Calculated properties

Pd2Se2Te4Ti [P3m1] was studied in r²SCAN+rVV10, where its near-Fermi-level density of states (DOS, window half-width ≈ 0.2 eV) equals 0.477 states/eV per atom. NbTa [Pm-3m] was studied in PBE+SOC, where its near-Fermi-level density of states (DOS, window half-width ≈ 0.2 eV) equals 1.533 states/eV per atom and its avg. Fermi velocity vF equals 5.080 10⁵ m/s. Within DFT (LDA), Si2CGe [P3m1] is found to have a near-Fermi-level density of states (DOS, window half-width ≈ 0.2 eV) of 0.242 states/eV per atom. As2Cl2SbTa [P3m1] (at 8 GPa) was studied in PBE+D3(BJ), where its near-Fermi-level density of states (DOS, window half-width ≈ 0.2 eV) equals 0.517 states/eV per atom. Ca2NbO6Ru [I4/m] (on the lattice of Sr2RuNbO6) was studied in DFT-r2SCAN, where its near-Fermi-level density of states (DOS, window half-width ≈ 0.2 eV) equals 0.383 states/eV per atom, its spin polarization around the Fermi energy equals -99.97 % and its maximum local spin moment equals 0.831 Bohr magnetons. Fe2NiPt [Pmmm] (+4.5% biaxial strain in the (010) plane) was studied in revPBE, where its near-Fermi-level density of states (DOS, window half-width ≈ 0.2 eV) equals 0.759 states/eV per atom, its avg. Fermi velocity vF equals 3.352 10⁵ m/s, its spin polarization around the Fermi energy equals -59.00 % and its maximum local spin moment equals 2.833 Bohr magnetons. PW [F-43m] (at 10 GPa) was studied in DFT-r2SCAN, where its near-Fermi-level density of states (DOS, window half-width ≈ 0.2 eV) equals 1.300 states/eV per atom. C2WZr [P-6m2] (+2.4% biaxial strain in the (0001) plane) was studied in DFT-r2SCAN, where its near-Fermi-level density of states (DOS, window half-width ≈ 0.2 eV) equals 0.583 states/eV per atom, its avg. Fermi velocity vF equals 2.926 10⁵ m/s, its strain energy Es equals 23.97 meV per atom and its mean in-plane stress σ∥ (positive = tensile) equals 13.28 GPa. Within revPBE, WC-type NTa is found to have a near-Fermi-level density of states (DOS, window half-width ≈ 0.2 eV) of 0.033 states/eV per atom. Within DFT-PBEsol, SiTa2 [I4/mcm] is found to have a near-Fermi-level density of states (DOS, window half-width ≈ 0.2 eV) of 0.557 states/eV per atom. CHfNTi [P3m1] was studied in PW91, where its near-Fermi-level density of states (DOS, window half-width ≈ 0.2 eV) equals 0.393 states/eV per atom and its avg. Fermi velocity vF equals 4.054 10⁵ m/s. NbO6PbSr2 [P4/mmm] was studied in DFT-r2SCAN, where its near-Fermi-level density of states (DOS, window half-width ≈ 0.2 eV) equals 0.053 states/eV per atom.